Phosphorus substituting for sulfur (next to 2 Ta and 1 W) in orthorhombic TaW2MoS8 (Pmm2) (1/16 substitution) was studied in PBE+D3(BJ), where its density of states within about 0.4 eV of the Fermi level equals 0.278 states/eV per atom. Within LDA, iron substituting for aluminum (site 1 of 3) in orthorhombic RuPtCu2Al4 (Cmm2) (25% Fe-doped) is found to have a density of states within about 0.4 eV of the Fermi level of 0.549 states/eV per atom, a spin polarisation near the Fermi level of -17.38 %, a net spin moment of the cell of 3.326 μB and a largest spin moment on one atom of 2.575 μB. A neutral N vacancy (site 3 of 3) in Hf2Zr2N3 (R3m) (28-atom cell) was studied in r²SCAN (remark: doubtful), where its density of states within about 0.4 eV of the Fermi level equals 0.435 states/eV per atom. Within RPBE, a neutral aluminum-on-nickel antisite defect in trigonal NiCuAl (P3m1) (27 atoms/cell) is found to have a density of states within about 0.4 eV of the Fermi level of 0.540 states/eV per atom. A neutral Ag-on-Al antisite in AgAl (R-3m) (32-atom cell) was studied in PBEsol, where its density of states within about 0.4 eV of the Fermi level equals 0.322 states/eV per atom. Within PW91, tetragonal PtAu (P4/mmm) (remark: doubtful) is found to have a density of states within about 0.4 eV of the Fermi level of 0.787 states/eV per atom. A neutral tungsten-on-zirconium antisite defect (site 2 of 3) in rhombohedral Zr3WTiC5 (R3m) (30 atoms/cell) was studied in r²SCAN (remark: doubtful: the cells may differ in a second way, such as a distortion that only some of them made, so their differences needn't come from the stated change), where its density of states within about 0.4 eV of the Fermi level equals 0.219 states/eV per atom. Within r²SCAN, tetragonal K2LaScNb4O12 (I4/mmm) is found to have a density of states within about 0.4 eV of the Fermi level of 0.396 states/eV per atom. Within optB88-vdW, a sheet of TaWS4 is found to have a density of states within about 0.4 eV of the Fermi level of 0.395 states/eV per atom. A neutral tantalum vacancy in hexagonal BaTaS3 (P63/mmc) (30 atoms/cell) was studied in PBE (remark: doubtful), where its density of states within about 0.4 eV of the Fermi level equals 0.105 states/eV per atom. Within r2SCAN+D3(BJ)-ATM, Bi substituting for Te (next to 3 Pt) in HfPtSe2Te2 (P3m1) (1 in 8) is found to have a density of states within about 0.4 eV of the Fermi level of 0.286 states/eV per atom. A neutral aluminum vacancy in cubic yttrium dialuminide (Fd-3m) (24 atoms/cell) was studied in SCAN, where its density of states within about 0.4 eV of the Fermi level equals 0.563 states/eV per atom. Within r²SCAN, aluminum is found to have a density of states within about 0.4 eV of the Fermi level of 0.361 states/eV per atom. monoclinic Ti3Pt2Pd3Si8 (Pm) was studied in PBEsol, where its density of states within about 0.4 eV of the Fermi level equals 0.469 states/eV per atom. Neutral hydrogen at an interstitial site in gold (27 atoms/cell) was studied in PBEsol (remark: doubtful), where its density of states within about 0.4 eV of the Fermi level equals 0.303 states/eV per atom. A neutral zirconium vacancy in tetragonal Hf2ZrCN2 (I4/mmm) (30 atoms/cell) was studied in PBE, where its density of states within about 0.4 eV of the Fermi level equals 0.249 states/eV per atom. cubic Fe5ZnO8 (F-43m) was studied in PBEsol (remark: doubtful), where its density of states within about 0.4 eV of the Fermi level equals 0.611 states/eV per atom. Cadmium substituting for tin in tetragonal Ti2Ga2SnGe (P4mm) (1/4 substitution) was studied in AM05, where its density of states within about 0.4 eV of the Fermi level equals 0.635 states/eV per atom. Within GFN1-xTB (tight binding), arsenic substituting for germanium (site 4 of 7) in monoclinic ordered Sn0.1Ge0.7Si0.2 (Cm) (1/21 substitution) is found to have a density of states within about 0.4 eV of the Fermi level of 0.147 states/eV per atom. CeB2C2 (P4/mbm) was studied in LAK (remark: doubtful), where its density of states within about 0.4 eV of the Fermi level equals 0.439 states/eV per atom and its spin polarisation near the Fermi level equals 59.22 %. Within PBEsol+SOC, substitutional iodine in orthorhombic selenium (Pbam) (12.5% I-doped) (remark: doubtful) is found to have a density of states within about 0.4 eV of the Fermi level of 0.381 states/eV per atom. A neutral silicon-on-germanium antisite defect in tetragonal WGeSi (I4mm) (27 atoms/cell) was studied in r²SCAN, where its density of states within about 0.4 eV of the Fermi level equals 0.160 states/eV per atom. Within revPBE, hexagonal MoRu4 (P-6m2) is found to have a density of states within about 0.4 eV of the Fermi level of 0.916 states/eV per atom. orthorhombic PdNiGe (Pmn21) was studied in PBE, where its density of states within about 0.4 eV of the Fermi level equals 0.379 states/eV per atom. A neutral hafnium vacancy in orthorhombic HfZrTiN3 (Imm2) (30 atoms/cell) was studied in PBEsol, where its density of states within about 0.4 eV of the Fermi level equals 0.291 states/eV per atom. orthorhombic ordered W0.125Mo0.875N (Pmm2) was studied in r2SCAN+rVV10, where its density of states within about 0.4 eV of the Fermi level equals 0.376 states/eV per atom. Within LDA, a neutral titanium vacancy (site 2 of 2) in rhombohedral ordered Hf0.25Ti0.75N (R-3m) (32 atoms/cell) is found to have a density of states within about 0.4 eV of the Fermi level of 0.382 states/eV per atom. Cu4SnN4 (P-43m) was studied in LDA, where its density of states within about 0.4 eV of the Fermi level equals 0.700 states/eV per atom. Within r2SCAN+SOC, Bi substituting for Sn in Au2In3Sn (R3m) (1 in 4) is found to have a density of states within about 0.4 eV of the Fermi level of 0.342 states/eV per atom. Within PBE+rVV10L, triclinic Zr2Ta5C7 (P-1) is found to have a density of states within about 0.4 eV of the Fermi level of 0.290 states/eV per atom. Within PBE, monoclinic ordered Ta0.5Nb0.5P (Cm) is found to have a density of states within about 0.4 eV of the Fermi level of 0.219 states/eV per atom. A neutral arsenic-on-gallium antisite defect in rhombohedral InGaNAs (R3m) (28 atoms/cell) was studied in PBE, where its density of states within about 0.4 eV of the Fermi level equals 0.152 states/eV per atom.